DFT results

| compound | system | functional | remark | non-dissociative adsorption energy (negative if bound) [eV] |
|---|---|---|---|---|
| a-SiO₂ in the dried state (surface concentration of free OH: 1.4/nm²) with Si sites that are strained and exposed | MoOCl4 adsorbed, 1.45 nm² of surface per supercell | r2SCAN+rVV10 | not checked against measurements; one patch of a glass that a learned potential made; the slab has a lower form | -0.87 |
| bare Ru(0001) | H2O adsorbed on a full inhibitor layer of acetylacetone (enol) (bound by Hacac → C5H7O2* + ½ H2; 2.5 per nm²), 1.57 nm² cell | r2SCAN+rVV10 | this method missed its lab check on layers' densities and losses | -0.65 |